At the r²SCAN+rVV10 level, La7IrI12 [R-3] shows a ΔHf of -1.59 eV/atom.
At the r²SCAN level, HfCu4Zn8 [I4/mmm] shows a ΔHf of -0.16 eV/atom.
According to r²SCAN+rVV10, Na2O2·8H2O [C2/c] has a ΔHf of -1.12 eV/atom.
According to r²SCAN+U, PrNiO3 [Pnma, No. 62] has a ΔHf of -2.42 eV/atom.
According to r²SCAN, Pd2Ag [C2/m, No. 12] has a ΔHf of -0.02 eV/atom.
According to r²SCAN+rVV10, GdBiO2I2 [P4mm] has a ΔHf of -2.04 eV/atom.
At the r²SCAN+rVV10 level, Tl2Cu2ThTe4 [C2/m, No. 12] shows a ΔHf of -0.63 eV/atom.
According to r²SCAN, MgCu [Pm-3m, No. 221] has a ΔHf of -0.06 eV/atom.
At the r²SCAN level, Lu3TaO7 [P-1] shows a ΔHf of -3.67 eV/atom.
According to r²SCAN+rVV10, InTeF [P21/m, No. 11] has a ΔHf of -1.44 eV/atom.
At the r²SCAN level, Fe2Pd9Au [P4/mmm] shows a ΔHf of -0.14 eV/atom.
At the r²SCAN level, LaBiO2Te [I4mm, No. 107] shows a ΔHf of -2.11 eV/atom.
At the r²SCAN level, BaIrGa4 [Pmma, No. 51] shows a ΔHf of -0.52 eV/atom.
At the r²SCAN level, Sc2TaRu3 [Cmmm, No. 65] shows a ΔHf of -0.68 eV/atom.
According to r²SCAN, Hf4AlGe [P4/mcc, No. 124] has a ΔHf of -0.52 eV/atom.
At the r²SCAN+rVV10 level, Pb2HgCrO6 [P-1, No. 2] shows a ΔHf of -1.45 eV/atom.